First-principles data

According to GGA-PBEsol, the (010) facet of Na<sub>2</sub>ZrSe<sub>3</sub> in C2/m (12.0 Å thin film) has a mean NN distance of 2.700 Å, a film thickness measured between the outermost atomic centers of 11.12 Å and a shortest interatomic distance d<sub>min</sub> of 2.487 Å. According to PBEsol+SOC, Re<sub>Li</sub> in α-Li<sub>2</sub>O (doped with 2.5% rhenium) (remark: doubtful: the moment doesn't fit the electron count, so bands are partly filled on this k-mesh) has a net spin magnetization integrated over the cell of 1.615 μB, a largest on-site spin moment of 1.229 μB and a maximum absolute site-resolved orbital moment m<sub>orb</sub> of 0.059 μB. At the BLYP level, the (11-20) facet of MgCN<sub>2</sub> in R-3m (9.8 Å thin film) shows an E<sub>vac</sub> − E<sub>CBM</sub> of 1.68 eV. According to GGA-PBEsol, CaMgSi<sub>2</sub>P<sub>4</sub> in I-4 (remark: doubtful: the cell is unstable against strain in DFT) has an elastic constant C<sub>11</sub> of 150.8 GPa, an elastic constant C<sub>12</sub> of 57.28 GPa, an elastic constant C<sub>13</sub> of 47.82 GPa, an elastic constant C<sub>33</sub> of 42.85 GPa and an elastic constant C<sub>44</sub> of 30.37 GPa. At the r²SCAN level, the (110) facet of ZrAu<sub>2</sub> in I4/mmm (5.0 Å thin film) shows a surface energy per unit area of 1.15 J m⁻². According to MN15-L, LiCu<sub>2</sub>Ag<sub>2</sub>Zn<sub>4</sub> in Immm has a density of electronic states g(E) within roughly 0.4 eV on either side of the Fermi level of 0.255 states/eV per atom. At the r²SCAN level, the (110) facet of MnPd<sub>3</sub>Al<sub>4</sub> in P4/mmm (4.2 Å thin film) shows a surface energy per unit area of 1.35 J m⁻². According to r²SCAN, neutral V<sub>N</sub> (site 1 of 2) in TaWN in P31m (27-atom supercell, referenced to the pure elements) has an E<sub>form</sub> of 1.63 eV. According to DD-PBE0, neutral Se<sub>S</sub> in Ga<sub>4</sub>Se<sub>3</sub>S in Pmn2<sub>1</sub> (calculated in a cell of 32 atoms) has a calculated largest E<sub>g</sub> near the Fermi energy of 2.024 eV and a calculated ε(lowest unoccupied) − ε(highest occupied) of 2.024 eV. At the GGA-PBEsol level, RbTi5Se8 in C2/m (remark: doubtful: it relaxed to a cell whose proportions differ from the given one's by over 8%) shows a density of electronic states g(E) within roughly 0.4 eV on either side of the Fermi level of 0.652 states/eV per atom. At the MACE-MPA-0 (machine-learned potential) level, In2Al2BAs5 in R3m shows a formation energy per atom of -0.08 eV atom⁻¹. At the r²SCAN level, the (10-10) facet of CaPd<sub>2</sub>Sn in P6<sub>3</sub>/mmc (11.8 Å thin film) shows a mean NN distance of 2.736 Å, a film thickness measured between the outermost atomic centers of 10.15 Å and a shortest interatomic distance d<sub>min</sub> of 2.628 Å. According to HSE, Ba<sub>8</sub>Ir<sub>4</sub>Al<sub>3</sub>Ga in R3m has a calculated E<sub>gap</sub> of 0.00 eV. At the DFT-LDA level, Hg<sub>In</sub> in InFeB<sub>2</sub>O<sub>6</sub> in R-3 (1/7 substitution) (remark: not the ground state; doubtful: the moment doesn't fit the electron count, so bands are partly filled on this k-mesh) shows a calculated ε(lowest unoccupied) − ε(highest occupied) of 0.000 eV. At the r²SCAN level, Pt<sub>Pd</sub> (next to 2 Cu, 2 In and 8 Pd) in Pd<sub>6</sub>CuIn in P4/mmm (1/24 substitution) shows a lattice constant a of 3.930 Å, a length of lattice vector c of 7.801 Å, an average nearest-neighbor distance at the 12-coordinate dopant site of 2.772 Å and a volumetric strain based on volume per atom of 0.063 %. According to N12, neutral Ni<sub>In</sub> in Y<sub>3</sub>NiIn<sub>3</sub>Si<sub>2</sub> in P31m (calculated in a cell of 27 atoms) has a density of electronic states g(E) within roughly 0.4 eV on either side of the Fermi level of 0.476 states/eV per atom. According to HSE03, a neutral V vacancy (site 1 of 4) in V15Rh in Pm-3m (32-atom cell) has a density of electronic states g(E) within roughly 0.4 eV on either side of the Fermi level of 1.015 states/eV per atom. According to HSE, Li<sub>Cd</sub> in Mg<sub>2</sub>CdZn<sub>2</sub>O<sub>5</sub> in I-4m2 (1/5 substitution) (remark: doubtful) has a net spin magnetization integrated over the cell of 1 μB. At the r2SCAN0 level, Mg<sub>Zn</sub> in stannite Cu<sub>2</sub>ZnGeSe<sub>4</sub> in I-42m (1/4 substitution) (remark: doubtful) shows a calculated largest E<sub>g</sub> near the Fermi energy of 1.730 eV. Experimentally, undoped Cu2ZnGeSe4 (tetragonal) has a band gap of 1.63 eV. At the SCAN+rVV10 level, neutral O<sub>i</sub> in Y<sub>4</sub>ScP<sub>5</sub> in I4/m (calculated in a cell of 30 atoms) shows a density of electronic states g(E) within roughly 0.4 eV on either side of the Fermi level of 0.082 states/eV per atom. At the GGA-PBEsol level, the (100) surface of TaB in Cmcm (6.5 Å film) shows a density of electronic states g(E) within roughly 0.2 eV on either side of the Fermi level of 0.696 states/eV per atom. At the GGA-PBEsol level, the (110) surface of GaAlBi2 in I-42d (9.0 Å film) shows a surface energy per unit area of 0.43 J m⁻². At the r2SCAN+D3(BJ) level, SnPt4Se10 in P-3m1 shows a density of electronic states g(E) within roughly 0.4 eV on either side of the Fermi level of 0.154 states/eV per atom. According to r2SCAN+D3(BJ), an atomically thin sheet of GeAsSe in C2/m (3L) has an energy of cleavage of 0.38 J m⁻². According to GGA-PBEsol, the (11-20) facet of CoPt<sub>3</sub>Cu<sub>3</sub> in R3m (5.3 Å thin film) has a surface energy per unit area of 2.12 J m⁻². At the PET-OMat-S (machine-learned potential) level, the (110) surface of Sc3AuAl2 in P4/mmm (4.8 Å film) shows a surface energy per unit area of 1.17 J m⁻². At the DFT-LDA level, the (001) facet of Y<sub>2</sub>Ge<sub>3</sub> in Immm (4.2 Å thin film) shows an electron work function of 2.79 eV. According to GGA-PBEsol, Ba<sub>Rb</sub> in Rb<sub>2</sub>Pt<sub>3</sub>Se<sub>4</sub> in Fmmm (1/8 substitution) has a substitution energy E<sub>sub</sub> of -0.42 eV. According to r2SCAN+SOC, Cu<sub>Ag</sub> in Sr<sub>2</sub>Ir<sub>3</sub>AgSn<sub>4</sub> in P-4m2 (1/4 substitution) (remark: doubtful: it includes the strain energy of another functional's geometry) has a substitution energy E<sub>sub</sub> of -0.05 eV. At the r2SCAN-L level, neutral B<sub>i</sub> in Pt<sub>3</sub>CuAl<sub>6</sub> in P3m1 (40-atom supercell, referenced to the pure elements) (remark: doubtful: it includes the strain energy of another functional's geometry) shows an E<sub>form</sub> of 2.42 eV. At the PET-MAD-S 1.6 (machine-learned potential) level, Rb<sub>2</sub>CaCl<sub>2</sub>I<sub>2</sub> in I4/mmm shows a B<sub>0</sub> of 16 GPa. At the HISS level, the (100) facet of Cu<sub>2</sub>NiAsS<sub>4</sub> in I-42m (10.4 Å thin film) (remark: doubtful) shows an E<sub>vac</sub> − E<sub>CBM</sub> of 5.36 eV.